Computed values

| crystal | case | functional | remark | result |
|---|---|---|---|---|
| a free-standing (100) film of 6 cation layers cut from antipolar orthorhombic (Pbca) Hf0.5Zr0.5O2 | indexed on a 10.0 × 5.2 × 5.1 Å cell, Hf and Zr in alternate planes, with 2 × (O replaced by 2 F) on each face per 27 Å² cell | r2SCAN on r2SCAN+rVV10 geometries | not checked against measurements; the bare film is only metastable | ΔE_rxn per O exchanged for 2 F (clean-slab reference, HF consumed, H2O formed, negative if favored) -2.601 eV |
| free-standing (011) slab of polar orthorhombic (Pca21) HfO2 with 8 cation layers | polar c axis, 37 Å² surface cell with 2 H2O adsorbed per face and 1 H⁺ moved from the P+ face to the P− face | one-shot HSE06 on r2SCAN+rVV10 orbitals and geometries | not checked against measurements; the bare film is only metastable | change in total energy per cell when the adsorbate-free film takes up H2O (negative if stabilizing) -6.751 eV |